Calculated properties

Compound; Symmetry; Case; Functional; Remark; Effective mass of electrons [m_e]
InGaAl2O6; Cm; (100) biaxial strain, ε = +1.5%; PBEsol; -; 0.29
Ge3SiO8; Immm; uniaxially strained by -1.2% along [100]; PBE; -; 0.28
B3Al5N8; Cm; -; PBE; -; 0.76
Ca2InTaO6; I4/m; same cell size and shape as Sr2InTaO6; PBEsol; doubtful; 0.40
WMoO6; Pmm2; +1.5% biaxial (010) strain at constant perpendicular cell length; PBE; doubtful: the gap is so narrow that the bands may be inverted; 0.23
Y2ScInN4; I-4m2; (001) biaxial strain, ε = +4.5%; PBE; -; 0.37
MgZn3O4; P3m1; -; WC; -; 0.20
chalcopyrite AgAlTe2; -; (001) biaxial strain, ε = +1.5%; SCAN; -; 0.12